Computed values

Task: estimate the LDA result for Al4 As1 P1 Sb2 (11-20) [P3m1, no. 156] (8.3 Å film).
Answer: ionization potential (IP) 5.32 eV